DFT results

| compound | case | theory | near-Fermi-level density of states (DOS, window half-width ≈ 0.4 eV) [states/eV per atom] |
|---|---|---|---|
| CaF2-type nickel disilicide | point defect Au_Ni, sublattice concentration 1/8 | PBE | 0.323 |